reaction Ru(EtCp)(dmpd)* → Ru(CH3C(CH)CHC(CH2)CH3)(EtCp)* + H* on Ru(0001) precovered with 7.5 O per nm², 1.59 nm² cell, dmpd: 2,4-dimethylpentadienyl by RPBE//rev-vdW-DF2 => transition-state energy relative to that on the clean surface, both referenced to the gas phase 0.30 eV